Computed values

formula & space group & system & theory & remark & result \\
\hline
Hf5S7Se3 & Cm & sheet, 2 layers & HSE06+D3(BJ) & doubtful & electron effective mass 0.43 m0 \\
KNaGdTaO$_5$ & P4/nmm, tetragonal & (100) slab, film thickness 11.3 Å & HSE & - & conduction band minimum below the vacuum level 0.87 eV \\
CsHPtF6 & C2 & Ga substituting for Pt, 1 in 4 & BLYP & doubtful: it includes the strain energy of another functional's geometry & substitutional energy -3.76 eV \\
YSi & P21/m & - & PET-MAD-S 1.6 (machine-learned potential) & - & volume 21.7 A^3/atom \\
Mg6TiO8 & Fm-3m & neutral O vacancy (6-fold site), 30-atom cell, from the pure elements & LDA & doubtful: it includes the strain energy of another functional's geometry & energy of formation 7.24 eV \\
Nb$_4$Co$_3$IrPb$_4$ & P$\bar{4}$3m, cubic & - & SevenNet-0 (machine-learned potential) & - & bulk elastic modulus 139 GPa \\
Nb2MoVS8 & P-6m2 & Sb substituting for S (site 1 of 4), 3.12% Sb & HSE06+D3(BJ) & - & near-Fermi-level density of states (DOS, window half-width ≈ 0.4 eV) 0.182 states/eV per atom; near-E$_F$ spin polarization -20.46 %; total spin magnetic moment of the cell 7.528 μ_B; largest on-site spin moment 1.062 μ_B \\
Zn$_3$Sn$_5$O$_8$ & P4mm, tetragonal & - & LDA & - & electron effective mass 0.74 m0 \\